Q: What does PET-OMat-S (machine-learned potential) give for Fe2Pt3Co3 in P-4m2?
A: The VRH shear modulus G is 86.44 GPa, the Young's modulus (Voigt–Reuss–Hill average) is 140.3 GPa, the C11 is 86.55 GPa, the C12 is -6.13 GPa, the C13 is 4.60 GPa and the C33 is 138.0 GPa.

Task: estimate the PBEsol result for GeScBiTe4 in #67.
Answer: VRH shear modulus G 25.23 GPa, Young's modulus (Voigt–Reuss–Hill average) 64.23 GPa, highest zone-center phonon frequency of the computed cell 222.8 cm^-1, energy relative to the ordered I-4m2 structure -6.989 meV atom⁻¹, Poisson's ratio (Voigt–Reuss–Hill average) 0.273 and longitudinal wave speed cL in a polycrystal 3.526 km s⁻¹

Task: estimate the PET-OMat-S (machine-learned potential) result for ReVNb2 in #10.
Answer: VRH shear modulus G 64.97 GPa, Young's modulus (Voigt–Reuss–Hill average) 177.3 GPa, Poisson's ratio (Voigt–Reuss–Hill average) 0.365, longitudinal wave speed cL in a polycrystal 5.300 km s⁻¹, polycrystalline transverse sound velocity 2.445 km s⁻¹ and Debye temperature (elastic) 324.4 K

Experimentally, AlN (P63mc) has a shear modulus of 130 GPa, a Young's modulus of 350 GPa (typical value), a C11 of 411 GPa (wurtzite, single crystal, Brillouin scattering), a C12 of 149 GPa and a C13 of 99 GPa (wurtzite, 298 K).
Q: What does LDA give for AlN?
A: The VRH shear modulus G is 123.8 GPa, the Young's modulus (Voigt–Reuss–Hill average) is 310.6 GPa, the C11 is 396.4 GPa, the C12 is 144.5 GPa and the C13 is 112.8 GPa.

Q: What does PBE give for Ga3Al2As4Bi in #160 (remark: doubtful)?
A: The VRH shear modulus G is 34.26 GPa, the Young's modulus (Voigt–Reuss–Hill average) is 85.37 GPa, the C11 is 108.5 GPa, the C12 is 33.10 GPa, the C13 is 26.34 GPa and the C33 is 115.4 GPa.

Task: estimate the PET-OMat-S (machine-learned potential) result for NaLiBa2Sb2 in P-62m.
Answer: VRH shear modulus G 12.87 GPa, Young's modulus (Voigt–Reuss–Hill average) 33.40 GPa, C11 36.72 GPa, C12 23.84 GPa, C13 18.22 GPa and C33 55.97 GPa

Q: What does PET-MAD-S 1.6 (machine-learned potential) give for Mo4WTaP6 in #25?
A: The VRH shear modulus G is 125.6 GPa and the Young's modulus (Voigt–Reuss–Hill average) is 310.7 GPa.

Q: What does MACE-MPA-0 (machine-learned potential) give for Sn3Ge5 in #215?
A: The VRH shear modulus G is 21.57 GPa, the Young's modulus (Voigt–Reuss–Hill average) is 56.98 GPa, the C11 is 72.43 GPa, the C12 is 43.14 GPa, the C44 is 27.97 GPa and the Poisson's ratio (Voigt–Reuss–Hill average) is 0.321.

Q: What does LDA give for GaInSb2 in #156 (remark: doubtful)?
A: The VRH shear modulus G is 24.69 GPa, the Young's modulus (Voigt–Reuss–Hill average) is 63.56 GPa, the C11 is 83.68 GPa, the C12 is 36.35 GPa, the C13 is 26.17 GPa and the C33 is 103.8 GPa.

Q: What does MACE-MPA-0 (machine-learned potential) give for Sc2AlGa3N6 in Pm?
A: The VRH shear modulus G is 99.64 GPa, the Young's modulus (Voigt–Reuss–Hill average) is 257.3 GPa, the Poisson's ratio (Voigt–Reuss–Hill average) is 0.291, the longitudinal wave speed cL in a polycrystal is 7.798 km s⁻¹, the polycrystalline transverse sound velocity is 4.233 km s⁻¹ and the Debye temperature (elastic) is 648.2 K.

Q: What does MACE-MPA-0 (machine-learned potential) give for CoRu in #12?
A: The VRH shear modulus G is 128.0 GPa, the Young's modulus (Voigt–Reuss–Hill average) is 328.8 GPa, the Poisson's ratio (Voigt–Reuss–Hill average) is 0.285, the longitudinal wave speed cL in a polycrystal is 6.286 km s⁻¹, the polycrystalline transverse sound velocity is 3.448 km s⁻¹ and the Debye temperature (elastic) is 495.2 K.

Q: What does MACE-MPA-0 (machine-learned potential) give for SnSi4Ge5 in Imm2?
A: The VRH shear modulus G is 35.09 GPa, the Young's modulus (Voigt–Reuss–Hill average) is 89.91 GPa, the Poisson's ratio (Voigt–Reuss–Hill average) is 0.281, the empirically estimated Vickers hardness is 5.299 GPa, the longitudinal wave speed cL in a polycrystal is 5.179 km s⁻¹ and the polycrystalline transverse sound velocity is 2.858 km s⁻¹.

Q: What does r2SCAN give for Zn2Hg2S3Se in #156?
A: The VRH shear modulus G is 21.40 GPa, the Young's modulus (Voigt–Reuss–Hill average) is 57.59 GPa, the C11 is 85.79 GPa, the C12 is 46.67 GPa and the C13 is 44.29 GPa.

Task: estimate the PET-OMat-S (machine-learned potential) result for SnAsGe2 in Pmm2.
Answer: VRH shear modulus G 26.59 GPa, Young's modulus (Voigt–Reuss–Hill average) 69.78 GPa, Poisson's ratio (Voigt–Reuss–Hill average) 0.312, longitudinal wave speed cL in a polycrystal 3.906 km s⁻¹, polycrystalline transverse sound velocity 2.042 km s⁻¹ and Debye temperature (elastic) 242.5 K

Q: What does PET-OMat-S (machine-learned potential) give for NiFeP in #6?
A: The VRH shear modulus G is 78.61 GPa, the Young's modulus (Voigt–Reuss–Hill average) is 208.4 GPa, the Poisson's ratio (Voigt–Reuss–Hill average) is 0.326, the longitudinal wave speed cL in a polycrystal is 6.457 km s⁻¹, the polycrystalline transverse sound velocity is 3.281 km s⁻¹ and the Debye temperature (elastic) is 491.8 K.

Task: estimate the rVV10 result for PdSeS in #14.
Answer: VRH shear modulus G 20.30 GPa, Young's modulus (Voigt–Reuss–Hill average) 52.75 GPa, Poisson's ratio (Voigt–Reuss–Hill average) 0.299, longitudinal wave speed cL in a polycrystal 3.541 km s⁻¹, polycrystalline transverse sound velocity 1.895 km s⁻¹ and Debye temperature (elastic) 227.3 K

Task: estimate the MACE-MPA-0 (machine-learned potential) result for BiBaLi in #187.
Answer: VRH shear modulus G 13.07 GPa, Young's modulus (Voigt–Reuss–Hill average) 33.16 GPa, C11 50.22 GPa, C12 12.05 GPa, C13 13.19 GPa and C33 38.89 GPa

Task: estimate the PET-MAD-S 1.6 (machine-learned potential) result for Pd2Pt2GeSi in #8 (remark: doubtful).
Answer: VRH shear modulus G 36.49 GPa, Young's modulus (Voigt–Reuss–Hill average) 102.0 GPa, Poisson's ratio (Voigt–Reuss–Hill average) 0.397, longitudinal wave speed cL in a polycrystal 4.170 km s⁻¹, polycrystalline transverse sound velocity 1.722 km s⁻¹ and Debye temperature (elastic) 231.1 K

Task: estimate the PET-OMat-S (machine-learned potential) result for L12 MnNi3 in Pm-3m.
Answer: VRH shear modulus G 90.45 GPa, Young's modulus (Voigt–Reuss–Hill average) 232.0 GPa, C11 246.6 GPa, C12 143.7 GPa, C44 131.9 GPa and Poisson's ratio (Voigt–Reuss–Hill average) 0.283

Measurements on Nb (Im-3m) find a shear modulus of 37.5 GPa (bcc, polycrystal, 298 K, commercial purity), a Young's modulus of 100 GPa (bcc, 293 K), a C11 of 246 GPa (cubic, single crystal, 298 K), a C12 of 139 GPa (bcc, single crystal), a C44 of 28.7 GPa (bcc, single crystal, adiabatic) and a Poisson's ratio of 0.4 (bcc, 298 K).
Task: estimate the GFN1-xTB (tight binding) result for Nb.
Answer: VRH shear modulus G 35.86 GPa, Young's modulus (Voigt–Reuss–Hill average) 95.96 GPa, C11 140.7 GPa, C12 77.87 GPa, C44 39.15 GPa and Poisson's ratio (Voigt–Reuss–Hill average) 0.338

Task: estimate the MACE-MPA-0 (machine-learned potential) result for TiNbPb2O6 in #99.
Answer: VRH shear modulus G 26.94 GPa, Young's modulus (Voigt–Reuss–Hill average) 70.11 GPa, C11 178.3 GPa, C12 70.48 GPa, C13 46.25 GPa and C33 38.32 GPa

Q: What does bond-order (force field) give for Cd6Se5Te in #146?
A: The VRH shear modulus G is 15.67 GPa, the Young's modulus (Voigt–Reuss–Hill average) is 41.95 GPa, the C11 is 63.15 GPa, the C12 is 34.18 GPa, the C13 is 30.89 GPa and the C33 is 72.64 GPa.

Q: What does PET-OMAD-S (machine-learned potential) give for Tl5Sb4Bi in #119?
A: The VRH shear modulus G is 14.63 GPa, the Young's modulus (Voigt–Reuss–Hill average) is 38.73 GPa, the C11 is 58.59 GPa, the C12 is 20.36 GPa, the C13 is 30.78 GPa and the C33 is 48.51 GPa.

Q: What does SevenNet-l3i5 (machine-learned potential) give for Ta3ZrSi8 in #38?
A: The VRH shear modulus G is 59.21 GPa, the Young's modulus (Voigt–Reuss–Hill average) is 159.0 GPa, the Poisson's ratio (Voigt–Reuss–Hill average) is 0.343, the longitudinal wave speed cL in a polycrystal is 5.675 km s⁻¹, the polycrystalline transverse sound velocity is 2.777 km s⁻¹ and the Debye temperature (elastic) is 372.6 K.